DFT results

Compound; Space group; Case; Method; Remark; Principal ⁶⁹Ga hyperfine value (smallest in size) [MHz]; Principal ⁶⁹Ga hyperfine value (middle in size) [MHz]; Principal ⁶⁹Ga hyperfine value (largest in size) [MHz]
wurtzite GaN; P63mc; As on N's site next to Mg on Ga's site, charge 0, spin 1/2, about C3v symmetry, nucleus: Ga with 4 N at 1.91 to 1.96 Å, 3.7 Å from the atom with the most spin, mean of 6 alike; HSE06 hybrid DFT; the isotropic part lacks core polarization; -7.32; -7.90; -8.23
β-Ga₂O₃; -; lithium–lithium defect pair (Li_Ga–Li_Ga), charge -1, spin 1/2, on the Ga site with 4 O at a mean 1.84 Å and the Ga site with 4 O at a mean 1.84 Å, about C2 symmetry, nucleus: Ga with 6 O at 1.92 to 2.11 Å, 4.46 Å from the atom with the most spin, mean of 2 alike; HSE06 hybrid DFT; the isotropic part lacks core polarization; -1.63; -2.00; -2.17